DFT results

[PBEsol] Bi3 Ga2 In1 (space group P3m1, trigonal), Sn-on-Ga substitution (site 1 of 2), 25% Sn substitution: density of states within about 0.4 eV of the Fermi level = 0.228 states/eV per atom
[PW91] C5 Ti4 W1 (space group R-3m, rhombohedral): density of states within about 0.4 eV of the Fermi level = 0.252 states/eV per atom
[LDA] CoNi3Si8 (space group C2/m), neutral Si vacancy (site 1 of 4), 36-atom cell: density of states within about 0.4 eV of the Fermi level = 0.262 states/eV per atom
[PBEsol] O4 Pt1 Ru1 (space group Cmmm, orthorhombic), neutral Pt vacancy defect, 24-atom supercell: density of states within about 0.4 eV of the Fermi level = 0.548 states/eV per atom
[WC] C15 CsBi2, neutral Bi vacancy defect, 24-atom supercell (remark: doubtful): density of states within about 0.4 eV of the Fermi level = 0.381 states/eV per atom
[PBE] Pt3 S2 Se4 (space group R3, rhombohedral) (remark: doubtful): density of states within about 0.4 eV of the Fermi level = 0.200 states/eV per atom
[GFN1-xTB (tight binding)] Se8 Ta1 W3 (space group P-6m2, hexagonal): density of states within about 0.4 eV of the Fermi level = 0.287 states/eV per atom
[PBEsol] CoPtCu (space group P3m1): density of states within about 0.4 eV of the Fermi level = 0.979 states/eV per atom, spin polarisation near the Fermi level = -62.81 %, largest spin moment on one atom = 1.744 μB